Computed values

* MnPO₄ (#15): r²SCAN+U average partial charge on manganese by Bader partitioning 1.93 e, average partial charge on phosphorus by Bader partitioning 3.88 e, average partial charge on oxygen by Bader partitioning -1.45 e
* UO₂Br₂·3H₂O (#14): r²SCAN+rVV10 average partial charge on uranium by Bader partitioning 3.00 e, average partial charge on oxygen by Bader partitioning -1.10 e, average partial charge on hydrogen by Bader partitioning 0.63 e, average partial charge on bromine by Bader partitioning -0.62 e
* ordered W₀.₅Mo₀.₅Ru₃ (#187): r2SCAN average partial charge on tungsten by Bader partitioning 0.89 e, average partial charge on molybdenum by Bader partitioning 0.84 e, average partial charge on ruthenium by Bader partitioning -0.29 e
* Sc3Zr (Pmm2): r2SCAN average partial charge on scandium by Bader partitioning 0.78 e, average partial charge on zirconium by Bader partitioning -2.22 e
* KGaSnTe₃ (#63): r²SCAN+rVV10 average partial charge on potassium by Bader partitioning 0.81 e, average partial charge on gallium by Bader partitioning 0.62 e, average partial charge on tin by Bader partitioning 0.75 e, average partial charge on tellurium by Bader partitioning -0.73 e
* K₂BaNpF₈ (#119): r²SCAN+U average partial charge on potassium by Bader partitioning 0.90 e, average partial charge on barium by Bader partitioning 1.73 e, average partial charge on neptunium by Bader partitioning 2.84 e, average partial charge on fluorine by Bader partitioning -0.80 e
* C17H14S (P-1): r²SCAN+rVV10 average partial charge on carbon by Bader partitioning -0.05 e, average partial charge on hydrogen by Bader partitioning 0.04 e, average partial charge on sulfur by Bader partitioning 0.20 e
* CdFe(SO₄)₂ (#12): r²SCAN+U average partial charge on cadmium by Bader partitioning 1.49 e, average partial charge on iron by Bader partitioning 1.59 e, average partial charge on sulfur by Bader partitioning 4.09 e, average partial charge on oxygen by Bader partitioning -1.41 e
* La₂ZnAl₂ (#12): r2SCAN average partial charge on lanthanum by Bader partitioning 1.18 e, average partial charge on zinc by Bader partitioning -1.08 e, average partial charge on aluminum by Bader partitioning -0.65 e
* K2CeI2Cl4 (C2/m): r²SCAN+rVV10 average partial charge on potassium by Bader partitioning 0.87 e, average partial charge on cerium by Bader partitioning 2.08 e, average partial charge on iodine by Bader partitioning -0.55 e, average partial charge on chlorine by Bader partitioning -0.68 e
* SrIrAs₂ (#63): r2SCAN average partial charge on strontium by Bader partitioning 1.43 e, average partial charge on iridium by Bader partitioning -0.68 e, average partial charge on arsenic by Bader partitioning -0.37 e
* PbBrCl (#166): r²SCAN+rVV10 average partial charge on lead by Bader partitioning 1.27 e, average partial charge on bromine by Bader partitioning -0.59 e, average partial charge on chlorine by Bader partitioning -0.67 e
* V₃FeN (#63): r2SCAN average partial charge on vanadium by Bader partitioning 0.97 e, average partial charge on iron by Bader partitioning -1.16 e, average partial charge on nitrogen by Bader partitioning -1.75 e
* Pr₃RuI₃ (#11): r²SCAN+rVV10 average partial charge on praseodymium by Bader partitioning 1.42 e, average partial charge on ruthenium by Bader partitioning -2.07 e, average partial charge on iodine by Bader partitioning -0.73 e
* rhombohedral CsPbF₃: r2SCAN average partial charge on cesium by Bader partitioning 0.91 e, average partial charge on lead by Bader partitioning 1.56 e, average partial charge on fluorine by Bader partitioning -0.82 e
* Mg₄PdSn₃ (#123): r2SCAN average partial charge on magnesium by Bader partitioning 1.51 e, average partial charge on palladium by Bader partitioning -1.98 e, average partial charge on tin by Bader partitioning -1.36 e
* La₃InCrS₇ (#1): r2SCAN average partial charge on lanthanum by Bader partitioning 1.95 e, average partial charge on indium by Bader partitioning 1.32 e, average partial charge on chromium by Bader partitioning 1.19 e, average partial charge on sulfur by Bader partitioning -1.20 e
* PbAuF₅ (#15): r²SCAN+rVV10 average partial charge on lead by Bader partitioning 1.65 e, average partial charge on gold by Bader partitioning 1.50 e, average partial charge on fluorine by Bader partitioning -0.63 e
* 2H-CuAlO2 (P63/mmc): r2SCAN average partial charge on copper by Bader partitioning 0.57 e, average partial charge on aluminum by Bader partitioning 2.59 e, average partial charge on oxygen by Bader partitioning -1.58 e
* La4SnP2 (Cmcm): r²SCAN+rVV10 average partial charge on lanthanum by Bader partitioning 1.40 e, average partial charge on tin by Bader partitioning -1.91 e, average partial charge on phosphorus by Bader partitioning -1.85 e
* Ba₂Au₆InGa (#12): r2SCAN average partial charge on barium by Bader partitioning 1.42 e, average partial charge on gold by Bader partitioning -0.67 e, average partial charge on indium by Bader partitioning 0.57 e, average partial charge on gallium by Bader partitioning 0.63 e
* NaCoHP₂O₇ (#1): r²SCAN+U average partial charge on sodium by Bader partitioning 0.91 e, average partial charge on cobalt by Bader partitioning 1.50 e, average partial charge on hydrogen by Bader partitioning 0.66 e, average partial charge on phosphorus by Bader partitioning 3.88 e, average partial charge on oxygen by Bader partitioning -1.55 e
* BaCr₂S₄ (#59): r2SCAN average partial charge on barium by Bader partitioning 1.51 e, average partial charge on chromium by Bader partitioning 1.42 e, average partial charge on sulfur by Bader partitioning -1.09 e
* Ba₂LaPd (#129): r2SCAN average partial charge on barium by Bader partitioning 0.20 e, average partial charge on lanthanum by Bader partitioning 1.27 e, average partial charge on palladium by Bader partitioning -1.66 e
* Sr₆RhGa₂ (#189): r2SCAN average partial charge on strontium by Bader partitioning 1.15 e, average partial charge on rhodium by Bader partitioning -2.51 e, average partial charge on gallium by Bader partitioning -2.19 e
* CsLi₂Ca₂Br₇ (#139): r²SCAN+rVV10 average partial charge on cesium by Bader partitioning 0.88 e, average partial charge on lithium by Bader partitioning 0.92 e, average partial charge on calcium by Bader partitioning 1.55 e, average partial charge on bromine by Bader partitioning -0.83 e
* Ca3Au2In9 (Immm): r2SCAN average partial charge on calcium by Bader partitioning 1.38 e, average partial charge on gold by Bader partitioning -1.04 e, average partial charge on indium by Bader partitioning -0.23 e
* SrSi₇P₁₀ (#1): r2SCAN average partial charge on strontium by Bader partitioning 1.58 e, average partial charge on silicon by Bader partitioning 2.07 e, average partial charge on phosphorus by Bader partitioning -1.60 e
* Mg₅PdAu₂Sn₂ (#127): r2SCAN average partial charge on magnesium by Bader partitioning 1.54 e, average partial charge on palladium by Bader partitioning -2.56 e, average partial charge on gold by Bader partitioning -1.97 e, average partial charge on tin by Bader partitioning -0.60 e
* K2LiBiCl6 (P21/c): r²SCAN+rVV10 average partial charge on potassium by Bader partitioning 0.87 e, average partial charge on lithium by Bader partitioning 0.92 e, average partial charge on bismuth by Bader partitioning 1.75 e, average partial charge on chlorine by Bader partitioning -0.73 e
* KVO₃ (#57): r2SCAN average partial charge on potassium by Bader partitioning 0.88 e, average partial charge on vanadium by Bader partitioning 2.24 e, average partial charge on oxygen by Bader partitioning -1.04 e
* ordered K₀.₇₅Li₀.₂₅Si (#62): r2SCAN average partial charge on potassium by Bader partitioning 0.77 e, average partial charge on lithium by Bader partitioning 0.86 e, average partial charge on silicon by Bader partitioning -0.79 e